1. Cu$_{7}$Zr$_{16}$N$_{16}$Se$_{12}$ (space group No. 6): r²SCAN bulk modulus B$_{0}$ 140 GPa
2. CaLaCu4 (space group Imm2): r²SCAN cell volume per atom 19.1 Å^3/atom
3. KIrO$_{2}$ (potassium iridium oxide) (space group No. 166): r²SCAN G-modulus 80 GPa, modulus of elasticity in tension 201 GPa
4. MnFe6Co (space group P4/mmm), (104) surface: r²SCAN workfunction 4.74 eV
5. LuRu$_{2}$Si$_{2}$ (lutetium ruthenium silicide) (space group No. 139), (105) slab: r²SCAN workfunction 3.91 eV
6. CaMg3Te4 (space group R-3m): HSE hole Fermi surface complexity factor (HSE06) 1.2, HSE06 hole effective mass along the lightest direction 0.24 m_e, largest eigenvalue of the HSE06 hole effective mass tensor 1.17 m_e, minimum same-k energy spacing between the topmost valence band and the next near the valence band maximum in HSE06 0.04 eV, assured N$_{v}$*K* for holes (HSE06) 1.2, assured HSE06 hole DOS effective mass 0.57 m_e
7. LuCoSi (lutetium cobalt silicide) (space group No. 62): r²SCAN maximum atomic magnetic moment μ$_{max}$ 0.84 μB, μ$_{0M}$ 0.00 T, absolute spin polarisation at the Fermi level 0.00 %, ferromagnetic stabilization energy relative to the lowest competing magnetic order -19 meV per magnetic atom
8. Hf$_{4}$AlN$_{2}$ (hafnium aluminum nitride) (space group No. 63): r²SCAN+rVV10 bulk modulus B$_{0}$ 188 GPa
9. ScAl$_{4}$N$_{5}$ (scandium aluminum nitride) (space group No. 160): r²SCAN ΔE$_{f}$ -1.64 eV/atom
10. intermetallic Pd$_{3}$In$_{7}$ (space group No. 229): r²SCAN calculated band gap 0.00 eV
11. AgRe$_{8}$Te$_{8}$Se$_{8}$Cl$_{31}$ (space group No. 1): HSE06+D3 cell volume per atom 26.4 Å^3/atom
12. Ra$_{3}$Sn$_{2}$Te$_{6}$ (radium tin telluride) (space group No. 167), (01$\bar{1}$2) slab: r²SCAN specific surface energy 0.22 J/m^2
13. Cr$_{2}$(TeO$_{3}$)$_{3}$ (space group No. 165), neutral vacant Te site (Va$_{Te}$): r²SCAN net magnetic moment of the vacancy supercell relative to the pristine supercell 4 μB
14. Ba$_{3}$Lu$_{4}$O$_{9}$ (barium lutetium oxide) (space group No. 146): r²SCAN ΔE$_{f}$ -3.49 eV/atom
15. CaLa$_{2}$Sb$_{2}$ (calcium lanthanum antimonide) (space group No. 127): r²SCAN+rVV10 bulk modulus B$_{0}$ 54 GPa
16. RuBe3 (space group P63/mmc): r²SCAN bulk modulus B$_{0}$ 175 GPa
17. CeFeGe$_{2}$ (cerium iron germanide) (space group No. 71): r²SCAN ΔE$_{f}$ -0.45 eV/atom
18. Mg$_{2}$RhTiTaO$_{8}$ (space group No. 5): HSE cell volume per atom 11.3 Å^3/atom
19. Re$_{3}$Al$_{2}$Si$_{4}$ (rhenium aluminum silicide) (space group No. 12): GGA-PBEsol ΔE$_{f}$ -0.44 eV/atom
20. NiCrO$_{4}$ (nickel chromate) (space group No. 63), (011) slab: HSE06, as a correction to r²SCAN+rVV10 HSE06-calculated ionization energy (IE) 8.62 eV
21. TlBiS$_{2}$ (thallium bismuth sulfide) (space group No. 166): r²SCAN+rVV10 mass density 7.39 g cm⁻³, energy above the convex hull of competing phases -21 meV/atom, cohesion energy 3.24 eV/atom
22. Rb$_{2}$GeCl$_{4}$ (space group No. 18): r²SCAN+rVV10 cell volume per atom 32.2 Å^3/atom
23. LiMg2NiO4 (space group Cmce), neutral O vacancy, O-rich: r²SCAN+U ΔE$_{f}$ 2.79 eV
24. Sc4Ta3C7 (space group R-3m), dilute O solute: r²SCAN ΔH$_{sol}$(O on C site) -7.88 eV, solution energy of O on the C site at saturation -1.38 eV, ΔV per O-for-C substitution -3.4 Å3